DFT results

With GFN1-xTB (tight binding), we obtain for Ga$_{4}$As$_{3}$Sb [P3m1] a lowest optical phonon at the zone centre (negative if imaginary) of 27.34 cm⁻¹.

Calculations on LaYGaSi [F-43m] with HSE12 yield a lowest optical phonon at the zone centre (negative if imaginary) of 130.2 cm⁻¹.

Calculations on MoRh [P4/mmm] with MACE-MPA-0 (machine-learned potential) yield a lowest optical phonon at the zone centre (negative if imaginary) of 115.0 cm⁻¹.

With r²SCAN, we obtain for CsCdGaCl6 [P312] a lowest optical phonon at the zone centre (negative if imaginary) of 44.27 cm⁻¹, a mean electronic relative permittivity of 2.636, a long-wavelength refractive index (mean over directions) of 1.624 and a birefringence (extraordinary less ordinary index) of -0.104.

With r²SCAN, we obtain for W$_{3}$VCN [Imm2] (+1.5% biaxial strain in the (010) plane) a lowest optical phonon at the zone centre (negative if imaginary) of 93.93 cm⁻¹.

Calculations on KCoTe$_{2}$ [R3m] (on the lattice of KCoSe2) with PET-OMat-S (machine-learned potential) yield a lowest optical phonon at the zone centre (negative if imaginary) of 133.7 cm⁻¹.

Calculations on Nb$_{2}$B [R$\bar{3}$m] (on the lattice of Zr2B) with r²SCAN yield a lowest optical phonon at the zone centre (negative if imaginary) of -89.22 cm⁻¹.

Calculations on Fr4Na4Te3Se [I4mm] (+1% uniaxial strain along [110]) with HISS yield a lowest optical phonon at the zone centre (negative if imaginary) of 27.60 cm⁻¹.